Simulation summary

When an O atom (bonded to 2 Ga and 1 Zn at 1.87 to 1.96 Å) in amorphous gallium zinc oxide with an atomic Ga:Zn ratio of 2:1 (pristine, quenched model 4) is calculated with LAK on r²SCAN geometries (remark: such values missed their lab check; a learned potential made the glass), the quadrupole coupling C_Q of ¹⁷O is 4.87 MHz.
We ran r²SCAN on an O atom (bonded to 1 Ga and 3 Zn; 3.60 Å from the defect) at an O vacancy holding two H (charge +2; as one H on metal and a hydroxyl; the missing O was bonded to 2 Ga and 1 Zn; nearest metals Zn at 1.7 Å, Ga at 1.8 Å, Ga at 3.0 Å, Ga at 3.1 Å and Ga at 3.6 Å) in amorphous gallium zinc oxide with an atomic Ga:Zn ratio of 1:1 (remark: such values missed their lab check; a learned potential made the glass; includes a lasting rearrangement of the glass) and found that its quadrupole coupling C_Q of ¹⁷O is -3.36 MHz and its field-gradient asymmetry η is 0.85.